DFT results

formula, symmetry, functional, result
C22H12N2O2S, "P-1, no. 2", r2SCAN+rVV10, "electrons per atom (filled shells, C 2p) 2.8; band centre from the valence band top (filled shells, C 2p) -4.96 eV; electrons per atom (filled shells, H 1s) 0.7; band centre from the valence band top (filled shells, H 1s) -5.79 eV; electrons per atom (filled shells, O 2p) 4.8; band centre from the valence band top (filled shells, O 2p) -4.00 eV"
PrBiCu2O2Se2, "P4mm, no. 99", r2SCAN meta-GGA, "electrons per atom (filled shells, Cu 3d) 9.8; band centre from the valence band top (filled shells, Cu 3d) -2.00 eV; electrons per atom (filled shells, O 2p) 4.9; band centre from the valence band top (filled shells, O 2p) -4.17 eV; electrons per atom (filled shells, Se 4p) 4.9; band centre from the valence band top (filled shells, Se 4p) -3.52 eV"
La5Sb4Te, "Immm, no. 71", r2SCAN+rVV10, "electrons per atom (filled shells, La 5d) 2.0; electrons per atom (filled shells, La 4f) 0.2; band centre from the Fermi level (filled shells, La 4f) -1.85 eV; electrons per atom (filled shells, Sb 5s) 1.5; band centre from the Fermi level (filled shells, Sb 5s) -9.01 eV; electrons per atom (filled shells, Sb 5p) 3.7"
ordered Mg2IrGe0.5Si0.5, "P-6m2, no. 187", r2SCAN meta-GGA, "electrons per atom (filled shells, Si 3p) 3.4; band centre from the Fermi level (filled shells, Si 3p) -3.66 eV"
Hf3NbS8, R-3m, r2SCAN+rVV10, "electrons per atom (filled shells, Hf 5d) 2.7; electrons per atom (filled shells, Nb 4d) 3.8; electrons per atom (filled shells, S 3p) 4.5; band centre from the Fermi level (filled shells, S 3p) -3.51 eV"
CaRhCuGe2, "I-4m2, no. 119", r2SCAN meta-GGA, "electrons per atom (filled shells, Ge 4p) 3.2; band centre from the Fermi level (filled shells, Ge 4p) -3.37 eV"
ErPd2Ge, "Pnma, no. 62", r2SCAN meta-GGA, "electrons per atom (filled shells, Er 5d) 2.0; band centre from the Fermi level (filled shells, Er 5d) -2.91 eV; electrons per atom (filled shells, Pd 4d) 9.3; band centre from the Fermi level (filled shells, Pd 4d) -3.59 eV; electrons per atom (filled shells, Ge 4s) 1.3; band centre from the Fermi level (filled shells, Ge 4s) -9.52 eV"
Ca3Ir4Ge13, Pm-3n, r2SCAN meta-GGA, "electrons per atom (filled shells, Ir 5d) 8.1; band centre from the Fermi level (filled shells, Ir 5d) -3.52 eV; electrons per atom (filled shells, Ge 4s) 1.5; band centre from the Fermi level (filled shells, Ge 4s) -8.61 eV; electrons per atom (filled shells, Ge 4p) 2.7; band centre from the Fermi level (filled shells, Ge 4p) -3.67 eV"
Ti2NbIn, "P4/mmm, no. 123", r2SCAN meta-GGA, "electrons per atom (filled shells, In 5p) 2.5; band centre from the Fermi level (filled shells, In 5p) -2.47 eV"
cubic perovskite AgMgF3, -, r2SCAN meta-GGA, "electrons per atom (filled shells, Ag 4d) 10; band centre from the valence band top (filled shells, Ag 4d) -0.40 eV; electrons per atom (filled shells, F 2p) 5.8; band centre from the valence band top (filled shells, F 2p) -3.09 eV"
La4Ni13C4, Cmmm, r2SCAN meta-GGA, "electrons per atom (filled shells, C 2p) 3.4; band centre from the Fermi level (filled shells, C 2p) -5.23 eV"
Sc6Ni2Pt, "Immm, no. 71", r2SCAN meta-GGA, "electrons per atom (filled shells, Sc 3d) 1.9; band centre from the Fermi level (filled shells, Sc 3d) -1.55 eV; electrons per atom (filled shells, Ni 3d) 8.9; band centre from the Fermi level (filled shells, Ni 3d) -2.30 eV; electrons per atom (filled shells, Pt 5d) 9.0; band centre from the Fermi level (filled shells, Pt 5d) -3.80 eV"